DFT results

crystal & case & functional & remark & reaction energy (from the separated reactants to the product) [eV] \\
\hline
clean TiO2-terminated (001) surface of tetragonal SrTiO3 & etch step HF(g) → F (on 1 Ti) + H (on 1 O) (HF splitting its H-F bond, starting over Ti and O), in-plane supercell area: 1.21 nm2 & ωB97M-V//r2SCAN+rVV10 & not checked against measurements & -2.07 \\